Simulation summary

| Formula | Space group | System | Functional | Remark | Result |
|---|---|---|---|---|---|
| Ti₅W | P6/mmm, no. 191 | - | HSE | doubtful: it includes the strain energy of another functional's geometry | ΔH_f 0.08 eV/atom |
| CmPd₃ | Pm-3m, no. 221 | - | r²SCAN | - | atomic volume 17.7 A^3/atom |
| ordered GaP₀.₅As₀.₅ | P-4m2, no. 115 | cell parameters taken from In₂PAs | GFN1-xTB (tight binding) | without LO-TO splitting | maximum zone-center phonon frequency (no LO-TO splitting) 229 cm⁻¹ |
| pyrochlore Y₂Zr₂O₇ | - | +3.6% uniaxial deformation along [001] | HSE | - | calculated lowest direct band-gap energy E_dir 4.435 eV; strain energy 13.77 meV/atom; uniaxial stress (+ tensile, − compressive) 9.694 GPa |
| Mg₄TiSnO₈ | P-1, no. 2 | (001) in-plane biaxial strain of -1.5% | r²SCAN | - | distance from oxygen to the furthest atom in its first coordination sphere 2.223 Å; lattice strain Δd/d_0 of the (001) planes 1.068 % |
| Si₅CSn₄ | R3m, no. 160 | P = 1.5 GPa | LDA | - | calculated energy band gap 0.00 eV |
| Nb₂TaMo₆ | C2/m, no. 12 | - | MS2 | - | DOS within ~0.2 eV of E_F 0.498 states/eV per atom |
| Ag8Ni | I4/mmm | - | PET-OMat-S (machine-learned potential) | - | atomic volume 17.0 A^3/atom |